First-principles data

When Cu2HgSiTe4 (I-4) is calculated with hybrid DFT (HSE06), the calculated energy gap is 1.04 eV.

We ran AMSET, without screening, in r2SCAN with spin-orbit coupling on Sb2Te3 (No. 12) (temperature: 600, carriers: electrons, doping: 19) and found that its Seebeck coefficient calculated with AMSET at 600 K and an electron concentration of 10¹⁹ cm⁻³ is -277 μV/K.

When the calcium titanium sulfide Ca2TiS4 (No. 55) is calculated with r2SCAN+rVV10, the atomic volume is 21.2 Å³/atom.

We ran DFT (r2SCAN) on CsRu(CN)3 (No. 217) and found that its electronic dielectric permittivity εel (r2SCAN meta-GGA) is 3.92.

When NbTeI (No. 160) is calculated with hybrid DFT (HSE06), the calculated minimum vertical gap between the valence and conduction bands is 1.09 eV.

We ran HSE06 with spin-orbit coupling where it matters, over all directions on cubic perovskite SrGeO3 and found that its effective mass of electrons is 0.21 m_e.

When the lanthanum bismuth thorium oxide LaBiTh2O4 (No. 129) is calculated with hybrid DFT (HSE06), the net magnetic moment μ is 0.00 μB/atom.

When ZnAl2SiAs4 (No. 82) is calculated with r2SCAN+rVV10, the atomic volume is 21.9 Å³/atom.

We ran DFT (r2SCAN) on Rb3B3C12N3H2 (P321) and found that its shear modulus of elasticity is 62 GPa and its Young's modulus is 150 GPa.

We ran DFT (r2SCAN) on the Y-Ni-Rh compound Y3NiRh2 (No. 63) and found that its 300 K resistivity of 8-nm-wide square nanowires from r2SCAN, corrected for spin-orbit interaction where applicable is 43.3 μΩ-cm, its τ_Drude (300 K, r2SCAN, SOC-corrected where applicable) is 15.3 fs, its Ziman resistivity ρe-ph at T = 77 K (r²SCAN plus SOC correction, if any) is 5.61 μΩ-cm, its plasma frequency ωp (r²SCAN, with any spin-orbit correction) is 3.33 eV, its temperature coefficient of the phonon-limited resistivity at 300 K (r2SCAN, with any spin-orbit correction) is 0.348 % per K and its maximum-to-minimum directional resistivity ratio from r2SCAN with any spin-orbit coupling correction is 1.42.

We ran DFT (r2SCAN) on Pb7Mn2Si6O21 (No. 148) and found that its atomic volume is 14.5 Å³/atom.

When Zn2NF (No. 33) is calculated with DFT (r2SCAN), the total (electronic + ionic) dielectric constant is 7.7.

We ran r2SCAN+U on the cadmium manganese oxide Cd3MnO4 (No. 31) and found that its shear modulus of elasticity is 18 GPa and its Young's modulus is 51 GPa.

We ran DFT (r2SCAN) on the Li-Cd-In compound LiCdIn2 (No. 123) (spin-orbit: if heavy) and found that its logarithmic moment ω_log of the Eliashberg spectral function at the r2SCAN level, after any spin-orbit correction is 9.5 meV, its clean-limit London penetration depth (r2SCAN, with any spin-orbit correction) is 28 nm, its r2SCAN superconducting coherence length in the clean limit, including any spin-orbit correction is 977 nm, its relative width of the superconducting gap distribution on the Fermi surface in r2SCAN, with any spin-orbit coupling correction is 21 % and its λ⟨ω²⟩ (r2SCAN, with any SOC correction) is 97 meV².

We ran r2SCAN+rVV10 on the (210) facet of NF3 (No. 203) (remark: perhaps lowered by a distortion) and found that its specific surface energy is 0.03 J m-2.

When Ti2Nb4O (C2/m) (spin-orbit: if heavy) is calculated with anisotropic Eliashberg theory in r2SCAN, the anisotropic Eliashberg Tc with the r2SCAN functional (incl. SOC correction, if any) is 11.1 K.

We ran DFT (r2SCAN) on CaSc4B4ON2 (P-3m1) and found that its density ρ is 3.82 g cm⁻³, its energy relative to competing phases is 102 meV atom⁻¹, its E_coh is 6.23 eV atom⁻¹ and its N(EF) is 0.21 per eV per atom.

We ran DFT (r2SCAN) on the (10-10) surface of BaAg4Zn (P-6m2) and found that its specific surface energy is 0.72 J m-2.

When Bi2MnTe4 (R-3m) is calculated with r2SCAN+rVV10, the net magnetic moment μ is 0.00 μB/atom.

We ran r2SCAN+U on the copper tantalum niobium oxide Cu2Ta3NbO11 (No. 4) and found that its net magnetic moment μ is 0.00 μB/atom.

When the lithium palladium hydride Li2PdH3 (No. 12) is calculated with DFT (r2SCAN), the formation energy is -0.40 eV atom⁻¹.

When Fe3AlTe2 (P63/mmc) is calculated with DFT (PBEsol), the calculated energy gap is 0.00 eV.

When the titanium tungsten carbide TiWC2 (No. 194) is calculated with G₀W₀@r2SCAN, the G0W0 electron lifetime at 2 eV is 11.0 fs, the G₀W₀ IMFP for 2 eV electrons is 3.7 nm, the G₀W₀ IMFP for 5 eV electrons is 0.9 nm, the G0W0 hole lifetime at 2 eV is 14.3 fs and the G0W0 hole inelastic mean free path at 2 eV is 8.0 nm.

We ran DFT (r2SCAN) on the zinc aluminum zirconium nitride ZnAl2Zr7N11 (No. 8) (wavelength: 555, thickness: 200) and found that its smallest eigenvalue of the plasma frequency tensor is 0.13 eV, its intermediate-to-maximum principal plasma frequency ratio is 0.95, its reflectance R at λ = 555 nm is 14 %, its CIELAB L* is 46, its CIE a* is 6 and its b* value is -11.